Computed values

| Compound | Space group | Case | Method | Result |
|---|---|---|---|---|
| Mo₂SiGe₃(010) | Cm | 8.2 Å thin film | GGA-PBEsol | surface energy σ 2.37 J m⁻² |
| WC-type NbN | - | - | MS-PBEl | average DOS within approximately ±0.4 eV of the Fermi level 0.139 states/eV per atom |
| Al₃Ga₇(100) | C2/m | 22.2 Å thin film | r2SCAN meta-GGA | surface energy σ 0.71 J m⁻² |
| SnGe₇SeTe₇ | P1 | neutral Ge vacancy (V(Ge)) (site 4 of 7), 32-atom supercell | DFT-LDA | calculated largest eigenvalue gap in the neighborhood of the Fermi level 0.272 eV; calculated energy gap between occupied and unoccupied states 0.000 eV |